Simulation summary

monolayer PtTe2 contacted by 1T-TaSe2 | r2SCAN+rVV10 | change of vacuum level on adding the sheet -0.388 eV
monolayer SnO on AuAl2(111) | r2SCAN+rVV10 (remark: the sheet didn't stay whole) | change of vacuum level on adding the sheet -0.543 eV